According to r²SCAN+rVV10 with HSE06 band edges, a film of NaCl-type KH(100) on orthorhombic perovskite YScO3(001), fit 2 has a VBO (KH − YScO3) of 0.280 eV and a CBO (KH − YScO3) of -1.52 eV. At the r²SCAN+rVV10 level, body-centered cubic Ta(100) on a scheelite HfGeO4(001) substrate (remark: this method failed a lab check: work of separation) shows an ideal work of separation of 2.28 J m-2. According to r²SCAN+rVV10, monoclinic NdS2(100) on a cubic InP(100) substrate has an ideal work of separation of 1.07 J m-2, a shortest interfacial contact distance of 2.71 Å and an interface dipole of 0.252 eV. According to r²SCAN+rVV10, 3C-Ag(110) on a ζ-Fe2N-type V2C(110) substrate has an ideal work of separation of 3.48 J m-2, a shortest interfacial contact distance of 2.66 Å and a ΔΦ (Ag relative to V2C) of 0.360 eV. At the r²SCAN+rVV10 level, P-6m2 MoP(10-11) on C2/m Ni3Sn4(20-1) shows an ideal work of separation of 2.64 J m-2, a shortest interfacial contact distance of 2.23 Å and a ΔΦ (MoP relative to Ni3Sn4) of -0.0134 eV. At the r²SCAN+rVV10 level, cubic BaSnO3(100) on a palmierite-type Ba3P2O8(0001) substrate shows an ideal work of separation of 0.650 J m-2, a shortest interfacial contact distance of 2.15 Å and an interface dipole of 1.72 eV. According to r²SCAN+rVV10, orthorhombic Al2TiO5(010) on a tetragonal InGaP2(100) [zincblende (110)] substrate has an ideal work of separation of 0.373 J m-2, a shortest interfacial contact distance of 2.25 Å and an interface dipole of -0.0266 eV. According to r²SCAN, the (110) surface plane of YThN2 [P4/mmm, #123] has a surface energy of 1.13 J m-2. According to r²SCAN+rVV10 with HSE06 band edges, InOBr/TiNBr bilayer (remark: this method failed a lab check: barrier for holes) has a VBO (TiNBr − InOBr) of 1.02 eV. According to r²SCAN+rVV10, cubic GaP(111)A on an ε-GaSe(0001) substrate, fit 2 has an ideal work of separation of 0.374 J m-2, a shortest interfacial contact distance of 3.01 Å and an interface dipole of 0.445 eV. At the r²SCAN+rVV10 with HSE06 band edges level, a film of orthorhombic K2Se3(010) on cubic BaSe(100) shows a VBO (K2Se3 − BaSe) of 0.258 eV and a CBO (K2Se3 − BaSe) of -0.926 eV. According to r²SCAN+rVV10, body-centered cubic Nb(110) on a monoclinic YTaO4(010) substrate has a shortest interfacial contact distance of 2.16 Å and an interface dipole of 0.438 eV.